Simulation summary

Ca2LaInN (P4/mmm) | PET-MAD-S 1.6 (machine-learned potential) | elastic stiffness c44 42.95 GPa | Poisson's ratio from the Hill-averaged bulk and shear moduli 0.234 | speed of sound (longitudinal, polycrystalline) 4.888 km/s | transverse wave speed c_T in a polycrystalline solid 2.881 km/s | Debye temperature derived from elastic moduli 326.2 K
TaNb₂Sb₃ (I4₁md, #109) | GGA-PBEsol | elastic stiffness c44 65.44 GPa | Poisson's ratio from the Hill-averaged bulk and shear moduli 0.299 | speed of sound (longitudinal, polycrystalline) 4.843 km/s | transverse wave speed c_T in a polycrystalline solid 2.591 km/s | Debye temperature derived from elastic moduli 313.9 K
V₂CSn MAX phase (P6₃/mmc, #194) | PET-OMat-S (machine-learned potential) | elastic stiffness c44 78.01 GPa | Poisson's ratio from the Hill-averaged bulk and shear moduli 0.270 | speed of sound (longitudinal, polycrystalline) 5.765 km/s | transverse wave speed c_T in a polycrystalline solid 3.235 km/s | Debye temperature derived from elastic moduli 449.1 K
V₂CN (P3m1, #156) | PET-MAD-S 1.6 (machine-learned potential) | elastic stiffness c44 171.8 GPa | Poisson's ratio from the Hill-averaged bulk and shear moduli 0.274 | speed of sound (longitudinal, polycrystalline) 8.650 km/s | transverse wave speed c_T in a polycrystalline solid 4.829 km/s | Debye temperature derived from elastic moduli 775.8 K
TiRh₂NiB (P4/mmm, #123) | GGA-PBEsol | elastic stiffness c44 -13.37 GPa | largest on-site spin moment 0.398 Bohr magnetons | orientationally averaged unscreened plasma frequency 3.078 eV | in-plane Drude plasma frequency 3.182 eV | Drude plasma energy ħω_p along the c axis 2.861 eV | ⟨ρλ⟩ (orientational average) 10.05 10⁻¹⁶ Ω m²
SnPtGe (F-43m) | SOGGA | elastic stiffness c44 15.44 GPa | Poisson's ratio from the Hill-averaged bulk and shear moduli 0.427 | speed of sound (longitudinal, polycrystalline) 3.732 km/s | transverse wave speed c_T in a polycrystalline solid 1.333 km/s | Debye temperature derived from elastic moduli 166.1 K
Ni₆SnSb (P6̄m2, #187) | SevenNet-l3i5 (machine-learned potential) | elastic stiffness c44 44.31 GPa | Poisson's ratio from the Hill-averaged bulk and shear moduli 0.363 | speed of sound (longitudinal, polycrystalline) 4.933 km/s | transverse wave speed c_T in a polycrystalline solid 2.290 km/s | Debye temperature derived from elastic moduli 327.8 K
CsRbZnTe (F4̄3m, #216) | PBEsol+D3(BJ) | elastic stiffness c44 14.15 GPa | Poisson's ratio from the Hill-averaged bulk and shear moduli 0.308 | speed of sound (longitudinal, polycrystalline) 2.421 km/s | transverse wave speed c_T in a polycrystalline solid 1.276 km/s | Debye temperature derived from elastic moduli 127.6 K
Sc2HfAg (P4/mmm) | GGA-PBEsol | elastic stiffness c44 58.80 GPa | orientationally averaged unscreened plasma frequency 3.990 eV | in-plane Drude plasma frequency 4.259 eV | Drude plasma energy ħω_p along the c axis 3.388 eV | ⟨ρλ⟩ (orientational average) 11.73 10⁻¹⁶ Ω m² | bulk resistivity × MFP, basal plane 10.24 10⁻¹⁶ Ω m²
CaPt3B (P4mm) | SevenNet-l3i5 (machine-learned potential) | elastic stiffness c44 5.24 GPa | Poisson's ratio from the Hill-averaged bulk and shear moduli 0.428
ScZn₂NiB (P4/mmm, #123) | SevenNet-0 (machine-learned potential) | elastic stiffness c44 34.98 GPa | Poisson's ratio from the Hill-averaged bulk and shear moduli 0.345 | speed of sound (longitudinal, polycrystalline) 6.200 km/s | transverse wave speed c_T in a polycrystalline solid 3.012 km/s | Debye temperature derived from elastic moduli 424.5 K
ScPdSn (F4̄3m, #216) | GGA-PBEsol | elastic stiffness c44 32.47 GPa | orientationally averaged unscreened plasma frequency 4.154 eV | ⟨ρλ⟩ (orientational average) 11.70 10⁻¹⁶ Ω m² | Poisson's ratio from the Hill-averaged bulk and shear moduli 0.351 | speed of sound (longitudinal, polycrystalline) 4.613 km/s | transverse wave speed c_T in a polycrystalline solid 2.210 km/s
BaBi (P6̄m2, #187) | GGA-PBEsol | elastic stiffness c44 17.10 GPa | Poisson's ratio from the Hill-averaged bulk and shear moduli 0.293 | speed of sound (longitudinal, polycrystalline) 2.659 km/s | transverse wave speed c_T in a polycrystalline solid 1.439 km/s | Debye temperature derived from elastic moduli 135.4 K
WNi2 (P6/mmm) | PET-OMAD-S (machine-learned potential) | elastic stiffness c44 54.31 GPa | Poisson's ratio from the Hill-averaged bulk and shear moduli 0.343 | speed of sound (longitudinal, polycrystalline) 5.276 km/s | transverse wave speed c_T in a polycrystalline solid 2.579 km/s | Debye temperature derived from elastic moduli 376.4 K
NiAlP (F-43m) | GGA-PBEsol | elastic stiffness c44 78.64 GPa | Poisson's ratio from the Hill-averaged bulk and shear moduli 0.345 | speed of sound (longitudinal, polycrystalline) 6.684 km/s | transverse wave speed c_T in a polycrystalline solid 3.248 km/s | Debye temperature derived from elastic moduli 458.3 K
ordered Na₀.₅Li₀.₅S (P6̄m2, #187) | HISS | elastic stiffness c44 -21.14 GPa
Cd₃Hg₃S₄Se₂ (P3m1, #156) | GGA-PBEsol | elastic stiffness c44 13.40 GPa | Poisson's ratio from the Hill-averaged bulk and shear moduli 0.376 | speed of sound (longitudinal, polycrystalline) 3.459 km/s | transverse wave speed c_T in a polycrystalline solid 1.543 km/s | Debye temperature derived from elastic moduli 174.6 K
ordered Ti₀.₅Zr₀.₅S₀.₅Se₁.₅ (P3m1, #156) | HSE06+D3(BJ) | elastic stiffness c44 9.05 GPa | Poisson's ratio from the Hill-averaged bulk and shear moduli 0.286
KAgF₆ (R3̄m, #166) | PET-MAD-S 1.6+D3(BJ) (machine-learned potential) | elastic stiffness c44 15.84 GPa | Poisson's ratio from the Hill-averaged bulk and shear moduli 0.252 | speed of sound (longitudinal, polycrystalline) 3.541 km/s | transverse wave speed c_T in a polycrystalline solid 2.039 km/s | Debye temperature derived from elastic moduli 277.3 K
Li₉NSe₃ (Pm3̄m, #221) | GGA-PBEsol | elastic stiffness c44 39.92 GPa | Poisson's ratio from the Hill-averaged bulk and shear moduli 0.183 | speed of sound (longitudinal, polycrystalline) 5.634 km/s | transverse wave speed c_T in a polycrystalline solid 3.509 km/s | Debye temperature derived from elastic moduli 478.1 K
InZnF3 (Pm-3m) | vdW-DF-cx | elastic stiffness c44 36.15 GPa | Poisson's ratio from the Hill-averaged bulk and shear moduli 0.324 | speed of sound (longitudinal, polycrystalline) 5.103 km/s | transverse wave speed c_T in a polycrystalline solid 2.603 km/s | Debye temperature derived from elastic moduli 360.6 K
ordered HgS₀.₈Se₀.₂ (I4̄, #82) | GGA-PBEsol | elastic stiffness c44 23.72 GPa | Poisson's ratio from the Hill-averaged bulk and shear moduli 0.378 | speed of sound (longitudinal, polycrystalline) 3.196 km/s | transverse wave speed c_T in a polycrystalline solid 1.413 km/s | Debye temperature derived from elastic moduli 160.3 K
Mg₃Au₂In (P4/mmm, #123) | MACE-MPA-0 (machine-learned potential) | elastic stiffness c44 28.02 GPa | Poisson's ratio from the Hill-averaged bulk and shear moduli 0.331 | speed of sound (longitudinal, polycrystalline) 3.168 km/s | transverse wave speed c_T in a polycrystalline solid 1.591 km/s | Debye temperature derived from elastic moduli 196.6 K
Sc₂VAlN (P4/mmm, #123) | MACE-MPA-0 (machine-learned potential) | elastic stiffness c44 93.51 GPa | Poisson's ratio from the Hill-averaged bulk and shear moduli 0.232 | speed of sound (longitudinal, polycrystalline) 7.608 km/s | transverse wave speed c_T in a polycrystalline solid 4.495 km/s | Debye temperature derived from elastic moduli 594.3 K